DFT results

formula	symmetry	system	functional	remark	γ_surf [J m⁻²]
Ge₂N₂O	Cmc2₁, No. 36	(010) facet, thickness t = 5.8 Å	SevenNet-0 (machine-learned potential)	-	1.5
MoC	P63/mmc	(10-10) surface, 5.0 Å film	rVV10	doubtful: it includes the strain energy of another functional's geometry	2.6
NiPd₂IrGe₂	P4̄m2, No. 115	(001) facet, thickness t = 6.4 Å	optB88-vdW	doubtful: it includes the strain energy of another functional's geometry	1.3
rock salt aluminum nitride	-	(110) facet, thickness t = 7.2 Å	MEAM (force field)	-	2.7